Computed values

Compound; Symmetry; System; Method; Result
LiSbBr4; P2/m; -; HSE06; "theoretical minimum direct energy gap 2.74 eV; theoretical band gap with SOC 2.32 eV"
La3Cu2O7; Cmcm; -; r2SCAN+U; "density 7.11 g cm⁻³; decomposition energy ΔE_d (compound minus competing phases) 28 meV per atom"
Li2Mn(CO3)2(O2); P-1; -; r2SCAN+U; max. atomic moment 2.66 μB
YCuTeS; P3m1; -; r2SCAN+rVV10; "shear modulus 26 GPa; Young's modulus 70 GPa"
ScIrS₃; P2₁/c; -; r2SCAN+rVV10; mean atomic volume 17.8 Å³ per atom
NbVO₄F₂; P1; -; r2SCAN+rVV10; "density 4.11 g cm⁻³; decomposition energy ΔE_d (compound minus competing phases) 18 meV per atom; cohesive energy of the solid 5.99 eV atom⁻¹"
ZnGaCN₃; Cc; -; HSE06+D3; mean atomic volume 10.3 Å³ per atom
Rb₂Au₃In; Pmma; -; r2SCAN; formation energy -0.39 eV atom⁻¹
AlOsO₄; P4̄2₁m; -; r2SCAN; "shear modulus 120 GPa; Young's modulus 311 GPa"
LiZr₂S₃; P6₃/mmc; -; r2SCAN; mean atomic volume 17.7 Å³ per atom
Ba₂MoN₂; I4̄; -; r2SCAN; "density 3.83 g cm⁻³; cohesive energy of the solid 4.35 eV atom⁻¹; DOS(E_F) 0.43 per eV per atom"
FePdAl₂; Fm3̄m; spin-unpolarized; r2SCAN+rVV10; formation energy -0.46 eV atom⁻¹
Fe₃MoO₆; R3; -; G0W0 from HSE06; "G0W0/HSE06 lowest spin-allowed direct bandgap 1.81 eV; spin splitting of the conduction band edge (HSE06+G0W0) 0.00 eV; G0W0 quasiparticle band gap with an HSE06 starting point 1.68 eV; energy separation between spin-up and spin-down valence band maxima from one-shot GW on HSE06 0.00 eV"
VAsO₄; P2₁/c; -; r2SCAN+U; B_0 79 GPa
MgHf2Ta2C2; R-3m; -; r2SCAN; formation energy -0.57 eV atom⁻¹
Sn₃SbAs; P2₁/m; -; r2SCAN+rVV10; mean atomic volume 27.1 Å³ per atom